First-principles data

r²SCAN+rVV10 gives monoclinic AcBr6Cs2K in #14 a Bader partial charge averaged over Cs sites of 0.86 e, a Bader partial charge averaged over K sites of 0.84 e, a Bader partial charge averaged over Ac sites of 2.16 e and a Bader partial charge averaged over Br sites of -0.79 e.

DFT (r2SCAN) gives tetragonal Al4AuCu in #123 a width of the photon-energy range with hyperbolic dispersion of 0.00 eV and an avg. Im ε_inter for λ from 800 to 2500 nm of 25.